Simulation summary

Crystal  Symmetry  System  Functional  Result
Ni15FeMn4  P4/mmm  aluminum incorporated on the nickel sublattice (site 1 of 6), dopant: Al, 3.33%  PBEsol  lattice constant a 3.518 Å; lattice constant c 17.47 Å; mean distance from the doped site to its 12 nearest neighbours 2.479 Å; change in volume per atom 0.618 %
BiAuBaSe3  P21/m  (001) face, 9.1 Å thick film  WC  electron affinity 3.91 eV